## monoclinic AgCrO3F (space group C2/m, #12)
rVV10 results
lattice constant a: 9.264 Å
lattice constant b: 7.706 Å
lattice constant c: 4.904 Å

## hexagonal Co2Al5 (space group P6_3/mmc, #194)
HSE results
remark: doubtful: it includes the strain energy of another functional's geometry
formation energy: -0.3 eV per atom
observed: formation enthalpy -294 kJ/mol, or -0.435 eV/atom (ε)

## wurtzite CdSe (space group P6_3mc, #186), point defect Pd_Cd, 1 of 18 replaced
r²SCAN results
net spin moment of the cell: 2 μB
largest spin moment on one atom: 0.869 μB

## orthorhombic Sc6AlN7 (space group Immm, #71)
optB88-vdW results
remark: doubtful: it includes the strain energy of another functional's geometry
formation energy: -2.0 eV per atom

## Mg2Y3In (space group P-3m1), (10-10) surface, 9.1 Å film
GGA-PBEsol results
surface energy: 1.2 J/m²

## monoclinic BaPtAuBiSb (space group P2_1/m, #11)
SevenNet-l3i5 (machine-learned potential) results
volume: 27 Å³ per atom

## monoclinic HfNb2Mo8(100) surface (space group C2/m, #12), 7.8 Å thick film
rev-vdW-DF2 results
calculated band gap: 0.0 eV

## tetragonal Yb4H4BrCl3 (space group I4mm, #107)
HSE results
formation energy: -1.5 eV per atom

## L12 PtCu3(111) surface, 4.2 Å thick film
r²SCAN results
work function: 5.1 eV

## monoclinic Sc4AsS2 (space group P2_1/m, #11), point defect Ge_As, 1 of 4 replaced
r²SCAN results
substitution energy: 0.9 eV

## monoclinic SrPt2InSb (space group P2_1/m, #11)
GGA-PBEsol results
remark: without LO-TO splitting
highest zone-center phonon: 189 cm⁻¹

## tetragonal BaPdGe3 (space group I4mm, #107)
HSE12s results
calculated band gap: 0.0 eV